First-principles data

We ran r2SCAN+rVV10 on Rb2OsO4 (space group I4/mmm) and found that its density is 6.64 g/cm³, its energy above competing phases is 25 meV/atom, its cohesive energy is 4.60 eV/atom and its states at Fermi level is 0.35 per eV per atom.
When NaFeGe (space group P4/nmm) is calculated with DFT (r2SCAN), the density is 4.35 g/cm³, the energy above competing phases is 112 meV/atom, the cohesive energy is 3.24 eV/atom and the states at Fermi level is 0.46 per eV per atom.
We ran r2SCAN+rVV10 on PaCBr (space group Pmmn) and found that its density is 7.06 g/cm³ and its cohesive energy is 6.38 eV/atom.
When Ni3Te2 (space group P21/m) is calculated with r2SCAN+rVV10, the density is 8.44 g/cm³, the energy above competing phases is 9 meV/atom, the cohesive energy is 4.11 eV/atom and the states at Fermi level is 0.77 per eV per atom.
We ran DFT (r2SCAN) on Gd2YH4 (space group R-3m) and found that its density is 6.17 g/cm³, its energy above competing phases is 35 meV/atom, its cohesive energy is 3.70 eV/atom and its states at Fermi level is 0.30 per eV per atom.
We ran DFT-PBE on Tl2TiO3 (space group Cmcm) and found that its density is 7.91 g/cm³, its energy above competing phases is 80 meV/atom and its cohesive energy is 4.94 eV/atom.
When LaNiAs (space group P2_13) is calculated with DFT (r2SCAN), the density is 7.18 g/cm³, the energy above competing phases is 201 meV/atom, the cohesive energy is 4.84 eV/atom and the states at Fermi level is 0.13 per eV per atom.
In the lab, BiFeO3 (R3c) shows a density of 8.4 g/cm³. When BiFeO3 (space group P6_3/mmc) is calculated with r2SCAN+U, the density is 7.61 g/cm³.